DFT results

r2SCAN-L predicts that GaAuO2 (P63/mmc) has a volume of 12.3 Å³/atom.
PBEsol gives ScBiSbInO6 (R3) (at 4 GPa) a lowest optical phonon at the zone centre (negative if imaginary) of 92.47 cm⁻¹, a mean electronic relative permittivity of 6.015, a long-wavelength refractive index (mean over directions) of 2.453 and a birefringence (extraordinary less ordinary index) of -0.123.
r2SCAN predicts that Pd2Re (Cmcm) (remark: without LO-TO splitting) has a top optical phonon of 243 cm-1.
AM05 gives ZnCa3O (Pm-3m) a density of states within about 0.2 eV of the Fermi level of 0.651 states/eV per atom.